hexagonal Ga2Pt4HfY (P-6m2, no. 187), (11-20) surface plane, 6.4-Å-thick slab / DFT-HSE06 / electronic density of states near the Fermi level (within about 0.2 eV) 0.441 states/eV per atom
rhombohedral ordered Hf0.75Ti0.25Al2 (R3m, no. 160) / OFR2 / electronic density of states near the Fermi level (within about 0.4 eV) 0.390 states/eV per atom
orthorhombic Sr2OTe (Cmcm, no. 63), (110) surface plane, 12.2-Å-thick slab / HISS / electron affinity (EA) 2.27 eV
hexagonal FeMnSi (P-62m, no. 189), (10-10) surface plane, 21.8-Å-thick slab / HSEsol / net magnetization 1.80 μB/atom
trigonal MoWS2SeTe (P3m1, no. 156), neutral vacant Mo site (next to 6 Te), relative to the pure elements, supercell of 36 atoms / r2SCAN+rVV10 / E_form 2.59 eV
tetragonal TlHF2 (I4/mcm, no. 140), (100) surface plane, 5.9-Å-thick slab / DFT-PBEsol / surface energy γ 0.15 J m-2
hexagonal GaY6Sb2 (P-62m, no. 189) / PET-OMat-S (machine-learned potential) / minimum optical phonon frequency ω_min at the Γ point (imaginary modes negative) 69.69 cm-1
trigonal Zn6RhY2 (P-3m1, no. 164), (11-20) surface plane, 5.6-Å-thick slab / SevenNet-0 (machine-learned potential) / surface energy γ 1.07 J m-2
monoclinic AlGa2As2Sb (Pm, no. 6), neutral Sb on the As site (site 3 of 4), relative to the pure elements, supercell of 24 atoms / DFT-PBEsol / E_form 0.50 eV
trigonal MnCsO6At (P312, no. 149) / DFT-r2SCAN / lattice parameter along the a axis 5.185 Å / lattice parameter c 6.842 Å
rhombohedral SnZnO3 (R32, no. 155) / r2SCAN+rVV10 / formation energy per atom -1.79 eV per atom
triclinic ReMo3S6Te2 (P1, no. 1), As at the S position (site 6 of 6), 1 in every 12 substituted / rVV10 / electronic density of states near the Fermi level (within about 0.4 eV) 0.266 states/eV per atom
Hf3S2SeTe3 (Cm), Bi substituting for Hf (next to 2 S, 1 Se and 3 Te), 1 in 9 / HSE06+D3(BJ) / electronic density of states near the Fermi level (within about 0.4 eV) 0.158 states/eV per atom
rhombohedral Ni4CaO8 (R-3m, no. 166), Si at the Ni position (site 2 of 2), 1 in every 8 substituted / DFT-PBEsol / lattice parameter along the a axis 5.617 Å / lattice parameter c 16.60 Å / ⟨d⟩ from the doped site to its 6 NNs 1.799 Å / relative variation of the volume per atom -0.677 %
Hf2TiAl3 (P63/mmc) / MACE-MPA-0 (machine-learned potential) / bulk modulus B0 132 GPa
AuAgIn (I4mm) / DFT-PBEsol / atomic volume 18.5 A^3/atom